DFT results

intermetallic Rh2Zr3Cd (Fmmm) was studied in mBEEF, where its enthalpy of formation equals -0.30 eV per atom.
intermetallic Ti2CuAl5 (Cmmm) was studied in DFT-r2SCAN, where its enthalpy of formation equals -0.46 eV per atom.
the hafnium titanium silicide HfTiSi (I4/mmm) was studied in DFT-PBEsol, where its enthalpy of formation equals -0.78 eV per atom.
Within DFT-r2SCAN, ordered GaAs0.8Sb0.2 (I-4m2) is found to have an enthalpy of formation of -0.39 eV per atom.
intermetallic MgRh3In2 (P-3m1) was studied in DFT-PBEsol, where its enthalpy of formation equals -0.52 eV per atom.
ordered AgAl0.5Ga0.5S1.5Te0.5 (P1) was studied in DFT-PBEsol, where its enthalpy of formation equals -0.53 eV per atom.
BaSrLa4Zn2O10 (I422) was studied in WC (remark: doubtful: it includes the strain energy of another functional's geometry), where its enthalpy of formation equals -3.06 eV per atom.
Within MACE-MPA-0 (machine-learned potential), ScMnNiPt (F-43m) is found to have an enthalpy of formation of -0.56 eV per atom.